First-principles data

B3LYP-D4/C-PCM gives the second intermediate in the aqueous cleavage of the Ge-Cl bond of Ge(OH)3-Cl by water (3 further explicit waters, in pure water, associative path; at this point: adduct) a r(Ge–Cl_leaving) of 2.500 Å.
ωB97X-D3(BJ) gives gaseous GeCl3(OSiH3) (name: trichloro(siloxy)germane) a germanium–chlorine distance (centre to ligand) of 2.112 Å, a Ge–O separation of 1.732 Å, a minimum Cl-Ge-Cl angle of 109 deg, a widest Cl–Ge–Cl angle of 110 deg, a minimum Cl-Ge-O angle of 109 deg and a largest angle subtended at Ge by Cl and O of 110 deg.
ωB97X-D3(BJ) predicts that gaseous GeCl2Br2 (name: dibromodichlorogermane) has a germanium–chlorine distance (centre to ligand) of 2.113 Å, a germanium–bromine distance (centre to ligand) of 2.258 Å, an angle between two Ge–Br bonds of 110 deg, a minimum Br-Ge-Cl angle of 109 deg, a largest angle subtended at Ge by Br and Cl of 110 deg and an angle between two Ge–Cl bonds of 109 deg.
ωB97X-D3(BJ) gives the product complex of the gas-phase ligand exchange GeCl4 + Zn(C2H5)2 → GeCl3CH2CH3 + Zn(C2H5)Cl (singlet) a d(Ge–Cl) for the bond broken by the reaction of 3.67 Å, a bond order (Mayer) of the Ge–Cl bond broken on going from reactants to products of 0.02, a d(Zn–C) for the bond broken by the reaction of 4.44 Å, a bond order (Mayer) of the Zn–C bond broken on going from reactants to products of 0.00, a Ge–C separation for the bond created by the reaction of 1.92 Å and a Ge-C Mayer bond order (bond formed by the reaction) of 1.07.
ωB97X-D3(BJ) gives the reactant complex of the gas-phase ligand exchange GeCl4 + Al(C2H5)3 → GeCl3CH2CH3 + Al(C2H5)2Cl (singlet) a d(Ge–Cl) for the bond broken by the reaction of 2.14 Å, a bond order (Mayer) of the Ge–Cl bond broken on going from reactants to products of 0.98, a d(Al–C) for the bond broken by the reaction of 1.97 Å, a bond order (Mayer) of the Al–C bond broken on going from reactants to products of 1.03, a Ge–C separation for the bond created by the reaction of 3.85 Å and a Ge-C Mayer bond order (bond formed by the reaction) of 0.00.
ωB97X-D3(BJ) gives gaseous GeClBr (name: bromochlorogermylene) a Ge–Cl separation of 2.171 Å, a Ge–Br separation of 2.324 Å and a θ(Br–Ge–Cl) of 100 deg.
PBE0-D3(BJ) gives gaseous GeCl4(AsH3) a R(Ge-Cl), central atom-ligand of 2.112 Å, a R(Ge-As), central atom-ligand of 4.136 Å, an intrinsic atomic orbital charge on the central Ge of 1.03 e and a net atomic charge of the central germanium atom by Bader partitioning of 1.99 e.